DFT results

a free-standing (001) film of 6 cation layers cut from tetragonal (P42/nmc) ZrO2, indexed on a 3.6 × 3.6 × 5.2 Å cell, at -1.5% biaxial strain, bare; r2SCAN+rVV10 (remark: not checked against measurements); average bond length d_avg of surface O coordinated to 2 metal atoms 2.02 angstrom; average net atomic charge (Bader) of surface oxygen with 2 cation neighbors -1.27 e; average bond length d_avg of surface O coordinated to 4 metal atoms 2.24 angstrom; average net atomic charge (Bader) of surface oxygen with 4 cation neighbors -1.33 e
unsupported (111) nanosheet comprising 5 cationic layers of orthorhombic Pca21-Hf0.5Zr0.5O2, polar axis c, Hf and Zr in alternate planes, with 1 × (NH2⁻ added on the positive face and H⁺ added on the negative face) per 45 Å² cell; r2SCAN+rVV10 (remark: not checked against measurements); mean M–(μ_2-O) bond distance on the face with negative bound charge 2.00 angstrom; mean QTAIM charge of O coordinated by 2 cations at the negative-polarization surface -1.27 e; mean M–(μ_3-O) bond distance on the face with negative bound charge 2.15 angstrom; mean QTAIM charge of O coordinated by 3 cations at the negative-polarization surface -1.34 e; mean M–(μ_4-O) bond distance on the face with negative bound charge 2.18 angstrom; mean QTAIM charge of O coordinated by 4 cations at the negative-polarization surface -1.33 e
vacuum-separated HfO2 (111) slab containing 5 cation layers and constructed from the monoclinic structure (space group P21/c), 2×1 cell, bare; r2SCAN+rVV10 (remark: not checked against measurements); average bond length d_avg of surface O coordinated to 2 metal atoms 1.99 angstrom; average net atomic charge (Bader) of surface oxygen with 2 cation neighbors -1.26 e; average bond length d_avg of surface O coordinated to 3 metal atoms 2.14 angstrom; average net atomic charge (Bader) of surface oxygen with 3 cation neighbors -1.33 e; average bond length d_avg of surface O coordinated to 4 metal atoms 2.20 angstrom; average net atomic charge (Bader) of surface oxygen with 4 cation neighbors -1.34 e
isolated slab of 6 cation layers cleaved from bulk brookite TiO2 parallel to (001), indexed on a 9.2 × 5.4 × 5.1 Å cell, bare; r2SCAN+rVV10 (remark: not checked against measurements); average bond length d_avg of surface O coordinated to 2 metal atoms 1.83 angstrom; average net atomic charge (Bader) of surface oxygen with 2 cation neighbors -1.12 e